* CdI2-type GeI2: r²SCAN+rVV10 density 5.080 g cm⁻³, mean NN distance 3.001 Å, unit-cell edge length a 4.225 Å, lattice parameter c 6.902 Å, ⟨d⟩ from the Ge site to its 6 NNs 3.001 Å; vs measured: a = 4.249 Å (CdI2 type)